Relaxed structures from a DFT study of MoCl4 adsorbed on Si-terminated tetragonal MoSi2(112) precovered with 6.5 CH3 per nm²

They can include metastable forms and reference structures, such as a clean host or a free molecule. Learned potentials proposed many of the starting structures, and made any amorphous part.

A slab (C8Cl4H24Mo25Si60), relaxed in rev-vdW-DF2 with the first 48 atoms held:
121
Lattice="12.8556 0 0 -3.222 9.6417 0 0 0 27.5" pbc="T T F"
Si 3.178 3.18 6
Si 9.606 3.18 6
Si -0.039 6.394 6
Si 6.389 6.394 6
Si 3.172 9.608 6
Si 9.6 9.608 6
Si 5.609 2.397 6.673
Si 12.036 2.397 6.673
Si 2.392 5.611 6.673
Si 8.82 5.611 6.673
Si -0.825 8.825 6.673
Si 5.603 8.825 6.673
Mo 1.581 1.583 7.321
Mo 8.009 1.583 7.321
Mo 4.793 4.797 7.321
Mo 11.22 4.797 7.321
Mo 1.576 8.011 7.321
Mo 8.004 8.011 7.321
Si 3.982 0.769 7.968
Si 10.41 0.769 7.968
Si 0.765 3.983 7.968
Si 7.193 3.983 7.968
Si 3.977 7.197 7.968
Si 10.404 7.197 7.968
Si 3.196 3.199 8.641
Si 9.624 3.199 8.641
Si -0.02 6.413 8.641
Si 6.407 6.413 8.641
Si 3.191 9.627 8.641
Si 9.619 9.627 8.641
Mo 5.597 2.385 9.289
Mo 12.024 2.385 9.289
Mo 2.38 5.599 9.289
Mo 8.808 5.599 9.289
Mo -0.836 8.813 9.289
Mo 5.591 8.813 9.289
Si 1.57 1.571 9.937
Si 7.997 1.571 9.937
Si 4.781 4.785 9.937
Si 11.209 4.785 9.937
Si 1.564 7.999 9.937
Si 7.992 7.999 9.937
Si 4 0.787 10.609
Si 10.428 0.787 10.609
Si 0.784 4.001 10.609
Si 7.212 4.001 10.609
Si 3.995 7.215 10.609
Si 10.423 7.215 10.609
Mo 6.393 6.407 11.202
Mo 3.208 9.611 11.243
Mo 12.826 0.005 11.264
Mo 3.193 3.194 11.325
Mo 9.625 3.18 11.289
Mo -0.044 6.399 11.301
Si 11.966 2.478 11.829
Si 5.624 2.389 11.9
Si 2.375 5.617 11.884
Si 8.78 5.609 11.924
Si 5.627 8.789 11.909
Si -0.861 8.777 12.069
Si 8.029 8.027 12.415
Si 1.755 1.505 12.516
Si 4.873 4.819 12.628
Si 8.016 1.549 12.716
Si 1.593 8.002 12.658
Si 11.209 4.817 12.779
Mo 7.209 4.006 13.115
Mo 4.036 7.205 13.117
Mo 4.124 0.807 13.16
Mo 0.802 4.004 13.194
Mo 10.315 7.21 13.214
Mo 10.486 0.689 13.277
Si 9.494 3.305 13.826
Si 3.246 9.518 13.776
Si -0.078 1.613 13.914
Si -0.01 6.296 13.9
Si 3.203 3.039 13.967
Si 2.83 5.57 14.444
Si 6.048 2.181 14.536
Si 6.138 6.051 14.526
Si 5.739 8.562 14.538
Si 8.658 5.68 14.592
Si 8.755 8.611 14.668
H 2.939 0.562 14.757
H 10.303 1.14 15.238
C 10.058 2.255 15.303
Si -1.117 7.888 15.261
H 1.108 9.016 15.301
C 0.072 9.363 15.432
H 10.91 2.72 15.821
Mo 1.503 3.962 15.755
Cl 0.739 1.52 15.989
H 9.184 2.24 15.973
H 4.866 4.708 16.226
C 5.566 5.555 16.281
H 3.235 0.213 16.416
C 6.142 2.014 16.43
C 8.927 5.212 16.429
C 5.269 8.88 16.373
H 4.261 8.473 16.536
H 8.461 0.316 16.586
H 9.978 4.914 16.561
Cl 2.086 6.224 16.577
C 8.494 8.688 16.559
H 8.29 4.353 16.686
H 5.862 1.007 16.77
H 7.161 2.237 16.781
H 5.04 6.369 16.794
H 7.981 9.617 16.84
H 5.457 2.732 16.9
H 6.409 5.239 16.91
H 7.891 7.839 16.902
H 8.713 6.022 17.139
C -1.29 7.446 17.09
H 5.95 8.416 17.096
H 9.451 8.657 17.087
Cl -0.379 4.215 17.174
H -2.042 6.697 17.343
Cl 2.989 3.08 17.405
H -0.314 7.073 17.432
H -1.494 8.378 17.642

A slab (C8Cl4H24Mo25Si60), relaxed in rev-vdW-DF2 with the first 48 atoms held:
121
Lattice="12.8556 0 0 -3.222 9.6417 0 0 0 27.5" pbc="T T F"
Si 3.178 3.18 6
Si 9.606 3.18 6
Si -0.039 6.394 6
Si 6.389 6.394 6
Si 3.172 9.608 6
Si 9.6 9.608 6
Si 5.609 2.397 6.673
Si 12.036 2.397 6.673
Si 2.392 5.611 6.673
Si 8.82 5.611 6.673
Si -0.825 8.825 6.673
Si 5.603 8.825 6.673
Mo 1.581 1.583 7.321
Mo 8.009 1.583 7.321
Mo 4.793 4.797 7.321
Mo 11.22 4.797 7.321
Mo 1.576 8.011 7.321
Mo 8.004 8.011 7.321
Si 3.982 0.769 7.968
Si 10.41 0.769 7.968
Si 0.765 3.983 7.968
Si 7.193 3.983 7.968
Si 3.977 7.197 7.968
Si 10.404 7.197 7.968
Si 3.196 3.199 8.641
Si 9.624 3.199 8.641
Si -0.02 6.413 8.641
Si 6.407 6.413 8.641
Si 3.191 9.627 8.641
Si 9.619 9.627 8.641
Mo 5.597 2.385 9.289
Mo 12.024 2.385 9.289
Mo 2.38 5.599 9.289
Mo 8.808 5.599 9.289
Mo -0.836 8.813 9.289
Mo 5.591 8.813 9.289
Si 1.57 1.571 9.937
Si 7.997 1.571 9.937
Si 4.781 4.785 9.937
Si 11.209 4.785 9.937
Si 1.564 7.999 9.937
Si 7.992 7.999 9.937
Si 4 0.787 10.609
Si 10.428 0.787 10.609
Si 0.784 4.001 10.609
Si 7.212 4.001 10.609
Si 3.995 7.215 10.609
Si 10.423 7.215 10.609
Mo 3.184 3.195 11.209
Mo 9.615 3.212 11.239
Mo -0.038 6.407 11.194
Mo 6.391 6.422 11.272
Mo -3.215 9.626 11.295
Mo 3.21 9.59 11.307
Si 5.586 2.405 11.894
Si 12.038 2.414 11.884
Si 2.321 5.608 11.875
Si 8.828 5.636 11.893
Si 5.636 8.828 11.928
Si -0.826 8.811 11.988
Si 4.824 4.757 12.635
Si 1.637 7.964 12.604
Si 1.657 1.645 12.692
Si -1.6 4.87 12.653
Si 7.985 1.588 12.757
Si 7.95 7.995 12.798
Mo 4.069 0.801 13.11
Mo 10.421 0.867 13.101
Mo 0.766 4.034 13.137
Mo 7.205 4.002 13.111
Mo 4.04 7.166 13.189
Mo 10.421 7.195 13.201
Si 12.653 0.09 13.793
Si 9.617 3.254 13.766
Si 6.388 6.335 13.907
Si 3.22 9.557 13.943
Si 2.693 5.289 14.273
Si 2.949 2.828 14.442
Si -0.3 6.042 14.421
Si 5.566 2.518 14.507
Si 11.928 2.564 14.517
Si 8.785 5.589 14.522
Si 0.141 8.416 14.506
Si 8.981 0.274 15.104
H -2.447 7.674 15.211
C -2.802 8.759 15.29
Mo 4.571 7.551 15.655
H -2.007 9.284 15.831
H 9.163 8.674 15.933
H 1.577 1.788 16.238
C 2.395 2.518 16.244
H 8.669 2.538 16.153
H -1.505 4.82 16.176
C -0.788 5.646 16.227
Cl 2.434 6.21 16.271
C 11.933 2.419 16.427
C 5.713 2.452 16.402
C 8.789 5.532 16.425
C 0.302 8.773 16.371
C 8.762 1.509 16.529
Cl 6.79 8.365 16.46
H 3.094 0.111 16.608
H 1.382 8.836 16.573
H 11.994 1.362 16.73
H 6.64 2.94 16.719
H 2.032 3.442 16.717
Cl 5.364 5.597 16.714
H -1.287 6.479 16.739
H 5.698 1.414 16.767
H 11.009 2.833 16.846
H 9.389 4.684 16.783
H 0.064 5.323 16.838
H 7.758 5.402 16.778
H 3.204 2.119 16.865
H -0.083 2.964 16.867
H 4.892 3.012 16.862
H 9.192 6.451 16.872
H -0.121 8.014 17.039
H 7.897 1.267 17.151
H 9.649 1.439 17.167
Cl 3.666 8.711 17.536

A slab (C8Cl4H24Mo25Si60, net moment 2 μB), relaxed in rev-vdW-DF2 with the first 48 atoms held:
121
Lattice="12.8556 0 0 -3.222 9.6417 0 0 0 27.5" pbc="T T F"
Si 3.178 3.18 6
Si 9.606 3.18 6
Si -0.039 6.394 6
Si 6.389 6.394 6
Si 3.172 9.608 6
Si 9.6 9.608 6
Si 5.609 2.397 6.673
Si 12.036 2.397 6.673
Si 2.392 5.611 6.673
Si 8.82 5.611 6.673
Si -0.825 8.825 6.673
Si 5.603 8.825 6.673
Mo 1.581 1.583 7.321
Mo 8.009 1.583 7.321
Mo 4.793 4.797 7.321
Mo 11.22 4.797 7.321
Mo 1.576 8.011 7.321
Mo 8.004 8.011 7.321
Si 3.982 0.769 7.968
Si 10.41 0.769 7.968
Si 0.765 3.983 7.968
Si 7.193 3.983 7.968
Si 3.977 7.197 7.968
Si 10.404 7.197 7.968
Si 3.196 3.199 8.641
Si 9.624 3.199 8.641
Si -0.02 6.413 8.641
Si 6.407 6.413 8.641
Si 3.191 9.627 8.641
Si 9.619 9.627 8.641
Mo 5.597 2.385 9.289
Mo 12.024 2.385 9.289
Mo 2.38 5.599 9.289
Mo 8.808 5.599 9.289
Mo -0.836 8.813 9.289
Mo 5.591 8.813 9.289
Si 1.57 1.571 9.937
Si 7.997 1.571 9.937
Si 4.781 4.785 9.937
Si 11.209 4.785 9.937
Si 1.564 7.999 9.937
Si 7.992 7.999 9.937
Si 4 0.787 10.609
Si 10.428 0.787 10.609
Si 0.784 4.001 10.609
Si 7.212 4.001 10.609
Si 3.995 7.215 10.609
Si 10.423 7.215 10.609
Mo 3.188 9.635 11.243
Mo 9.606 9.618 11.206
Mo 3.204 3.206 11.254
Mo 9.627 3.2 11.264
Mo -0.025 6.405 11.26
Mo 6.425 6.412 11.297
Si 5.616 2.408 11.875
Si 12.039 2.366 11.905
Si 2.403 5.609 11.877
Si 5.615 8.838 11.877
Si -0.858 8.855 11.88
Si 8.816 5.611 12.008
Si -1.559 4.756 12.545
Si 7.995 1.577 12.726
Si 1.55 8.015 12.732
Si 8.082 8.076 12.704
Si 1.556 1.532 12.772
Si 4.757 4.792 12.751
Mo 3.997 0.795 13.115
Mo 0.819 3.991 13.119
Mo -2.351 7.234 13.136
Mo 3.972 7.242 13.104
Mo 10.422 0.816 13.152
Mo 7.184 3.957 13.161
Si 3.165 3.145 13.83
Si -0.005 6.357 13.835
Si 6.251 6.534 13.805
Si 3.127 9.598 13.811
Si 9.593 3.159 13.861
Si -0.444 2.079 14.449
Si 9.408 9.25 14.432
Si 5.642 2.347 14.491
Si 2.415 5.702 14.5
Si -0.719 8.847 14.483
Si 5.46 9.036 14.498
Si 10.281 5.354 14.72
H 7.372 4.448 15.14
C 7.002 5.532 15.235
H 7.869 6.072 15.643
H 6.216 5.471 16.005
C -0.284 2.42 16.328
H 8.599 7.851 16.343
C 8.951 8.89 16.265
C 5.646 2.363 16.398
C 2.445 5.623 16.401
C -0.43 8.778 16.371
C 5.366 9.014 16.404
H -0.181 3.5 16.491
H 0.652 8.646 16.536
C 10.544 5.225 16.604
H 8.156 9.551 16.632
H 0.636 1.937 16.696
H 3.466 5.392 16.745
H 4.423 8.545 16.72
H 2.506 0.098 16.83
H 8.635 0.402 16.794
H 5.002 1.564 16.796
H 6.671 2.215 16.776
H 5.277 3.329 16.781
H 1.757 4.862 16.799
H 2.171 6.608 16.814
H 6.212 8.45 16.821
H 11.72 2.046 16.915
H -1.27 5.465 16.869
H -0.973 7.965 16.874
H 9.821 8.998 16.929
H 10.292 4.235 17.008
H 9.903 5.98 17.087
Cl 5.604 6.178 18.787
Cl 2.752 8.646 19.063
Cl 9.498 0.073 19.826
Mo 4.789 8.024 19.812
Cl 4.492 7.421 21.952

A slab (C8H24Mo24Si60), relaxed in rev-vdW-DF2 with the first 48 atoms held:
116
Lattice="12.8556 0 0 -3.222 9.6417 0 0 0 27.5" pbc="T T F"
Si 3.178 3.18 6
Si 9.606 3.18 6
Si -0.039 6.394 6
Si 6.389 6.394 6
Si 3.172 9.608 6
Si 9.6 9.608 6
Si 5.609 2.397 6.673
Si 12.036 2.397 6.673
Si 2.392 5.611 6.673
Si 8.82 5.611 6.673
Si -0.825 8.825 6.673
Si 5.603 8.825 6.673
Mo 1.581 1.583 7.321
Mo 8.009 1.583 7.321
Mo 4.793 4.797 7.321
Mo 11.22 4.797 7.321
Mo 1.576 8.011 7.321
Mo 8.004 8.011 7.321
Si 3.982 0.769 7.968
Si 10.41 0.769 7.968
Si 0.765 3.983 7.968
Si 7.193 3.983 7.968
Si 3.977 7.197 7.968
Si 10.404 7.197 7.968
Si 3.196 3.199 8.641
Si 9.624 3.199 8.641
Si -0.02 6.413 8.641
Si 6.407 6.413 8.641
Si 3.191 9.627 8.641
Si 9.619 9.627 8.641
Mo 5.597 2.385 9.289
Mo 12.024 2.385 9.289
Mo 2.38 5.599 9.289
Mo 8.808 5.599 9.289
Mo -0.836 8.813 9.289
Mo 5.591 8.813 9.289
Si 1.57 1.571 9.937
Si 7.997 1.571 9.937
Si 4.781 4.785 9.937
Si 11.209 4.785 9.937
Si 1.564 7.999 9.937
Si 7.992 7.999 9.937
Si 4 0.787 10.609
Si 10.428 0.787 10.609
Si 0.784 4.001 10.609
Si 7.212 4.001 10.609
Si 3.995 7.215 10.609
Si 10.423 7.215 10.609
Mo 3.199 3.184 11.236
Mo 6.389 6.409 11.214
Mo 9.628 3.185 11.284
Mo -0.031 6.396 11.275
Mo 3.194 9.614 11.251
Mo 9.608 9.633 11.265
Si 2.393 5.61 11.848
Si 5.624 2.401 11.883
Si 11.958 2.467 11.856
Si 8.786 5.623 11.917
Si 5.611 8.781 11.908
Si -0.859 8.775 12.045
Si 1.784 1.541 12.485
Si 8.03 8.031 12.565
Si 8.005 1.556 12.719
Si 4.854 4.827 12.688
Si 1.594 8.024 12.654
Si 11.233 4.801 12.795
Mo 0.837 3.978 13.145
Mo 7.209 4.006 13.109
Mo 10.42 0.711 13.204
Mo 4.097 0.822 13.153
Mo 3.997 7.213 13.163
Mo 10.355 7.202 13.197
Si 3.299 3.146 13.8
Si 9.49 3.312 13.816
Si 0.075 6.307 13.81
Si 3.222 9.546 13.798
Si -0.054 1.652 13.911
Si 2.612 5.449 14.3
Si 5.957 2.248 14.518
Si 6.168 6.089 14.498
Si 5.811 8.561 14.5
Si 8.673 5.718 14.56
Si 9.2 9.048 14.552
H 2.725 0.479 14.683
H 10.309 1.152 15.204
Si -1.089 7.751 15.236
C 10.101 2.271 15.286
H 0.918 9.217 15.527
C -0.169 9.4 15.491
H 11.001 2.716 15.739
H 9.265 2.293 16.005
H 4.926 4.657 16.132
C 5.504 5.586 16.234
H 2.777 0.292 16.417
C 5.889 2.085 16.431
C 8.896 5.297 16.425
C 5.444 8.898 16.361
H 8.538 0.334 16.536
C 8.925 9.087 16.451
H 9.922 4.938 16.586
H 4.833 6.352 16.638
H 4.505 8.401 16.641
H 5.923 1.029 16.739
H 8.202 4.496 16.718
H 11.514 0.292 16.754
H 4.959 2.524 16.822
H 8.454 8.159 16.806
H 6.733 2.616 16.896
H -1.043 5.857 16.897
H 6.31 5.412 16.96
C -1.027 6.953 16.96
H 6.245 8.534 17.02
H -2.966 9.194 16.971
H 8.737 6.158 17.089
H -0.086 7.251 17.449
H -1.86 7.271 17.605
